Compound & Space group & System & Theory & Remark & Result \\
\hline
Cu2InGa & P4/mmm & on the lattice of Ir2InGa & r2SCAN meta-GGA & - & minimum optical phonon frequency ω$_{min}$ at the Γ point (imaginary modes negative) 74.18 cm^-1 \\
cubic gadolinium gallium carbide (Gd$_3$GaC) & Pm$\bar{3}$m & - & optPBE-vdW & without LO-TO splitting & highest Γ-point phonon frequency 268 cm^-1 \\
SnSi2P3 & P1 & - & r2SCAN+D3(BJ) & - & mean Sn–neighbor distance (4 nearest neighbors) 2.539 Å \\
Ga4SiGeTe2 & I-4 & - & r2SCAN meta-GGA & - & E$_{form}$ -0.22 eV per atom \\